First-principles data

formula; case; theory; remark; result
a-InGaZnO (In:Ga:Zn = 10:1:1); "In atom (bonded to 5 O; 3.56 Å from the defect) at an O vacancy holding two H (charge 0; as two H on metals; the missing O was bonded to 2 In, 1 Ga and 1 Zn; nearest metals Ga at 2.2 Å, Zn at 2.2 Å, In at 2.2 Å, In at 2.3 Å and In at 3.6 Å)"; DFT-r2SCAN; "such values missed their lab check, which had only other elements; a learned potential made the glass"; "quadrupole coupling C_Q of ¹¹⁵In -121 MHz; field-gradient asymmetry η 0.80"
amorphous InGaZnO4 of low density (5.53 g/cm³); In atom (bonded to 5 O at 2.06 to 2.22 Å), defect-free, quenched sample 4; LAK on r2SCAN geometries; "such values missed their lab check, which had only other elements; a learned potential made the glass"; quadrupole coupling C_Q of ¹¹⁵In -239 MHz
non-crystalline In-Zn oxide of metal composition In:Zn = 1:1; In atom (bonded to 6 O at 2.12 to 2.34 Å) (the higher in coupling of 2 such), sample 4, generated by quenching, no defect introduced; r2SCAN with semicore states; "such values missed their lab check, which had only other elements; a learned potential made the glass; the sign means little, as η is near 1"; quadrupole coupling C_Q of ¹¹⁵In 206 MHz
amorphous In-Ga-Zn oxide (In:Ga:Zn = 2:1:1); In atom (bonded to 6 O at 2.13 to 2.32 Å), defect-free, quenched sample 6; HSE06 on r2SCAN geometries; "such values missed their lab check, which had only other elements; a learned potential made the glass"; quadrupole coupling C_Q of ¹¹⁵In 158 MHz
non-crystalline In-Zn oxide of metal composition In:Zn = 1:3; "In atom (bonded to 5 O; 2.07 Å from the defect) at an O vacancy (charge +2; the missing O was bonded to 1 In and 3 Zn; nearest metals In at 2.1 Å, Zn at 2.3 Å, Zn at 2.7 Å, Zn at 3.1 Å and Zn at 3.2 Å)"; DFT-r2SCAN; "such values missed their lab check, which had only other elements; a learned potential made the glass; the sign means little, as η is near 1"; "quadrupole coupling C_Q of ¹¹⁵In -139 MHz; field-gradient asymmetry η 0.96"
amorphous In-Ga-Zn oxide (In:Ga:Zn = 5:1:6); "In atom (bonded to 6 O; 2.60 Å from the defect) at interstitial H (charge +1; as a hydroxyl; nearest metals Zn at 2.5 Å, Zn at 2.6 Å, In at 2.6 Å, In at 2.6 Å and In at 2.8 Å)"; DFT-r2SCAN; "such values missed their lab check, which had only other elements; a learned potential made the glass; the sign means little, as η is near 1"; "quadrupole coupling C_Q of ¹¹⁵In 152 MHz; field-gradient asymmetry η 0.93"
amorphous In2O3; In atom (bonded to 6 O at 2.09 to 2.24 Å), sample 1, generated by quenching, no defect introduced; LAK on r2SCAN geometries; "such values missed their lab check, which had only other elements; a learned potential made the glass"; quadrupole coupling C_Q of ¹¹⁵In -93 MHz
a-InGaZnO (In:Ga:Zn = 2:2:1); In atom (bonded to 5 O at 1.97 to 2.65 Å), sample 7, generated by quenching, no defect introduced; LAK on r2SCAN geometries; "such values missed their lab check, which had only other elements; a learned potential made the glass"; quadrupole coupling C_Q of ¹¹⁵In -352 MHz